First-principles data

A N substitutional on Se in zinc selenide (defect charge of -1) was studied in r²SCAN, where its on-site IFC of N (isotropic) equals 14.6 eV/Å².